Calculated properties

Nb3Cu2Ag2 (Fmmm, no. 69); DFT (r2SCAN); computed Eg 0.00 eV
Ca8PtGe15O40 (P2, no. 3); r2SCANh; computed Eg 4.00 eV
PbGe51 (R3, no. 146); r2SCANh; computed Eg 0.74 eV
Ba2BiInS5 (Pnma, no. 62); hybrid DFT (HSE06); computed Eg 2.92 eV [measured: Ba2BiInS5 (Cmc21): band gap = 1.55 eV]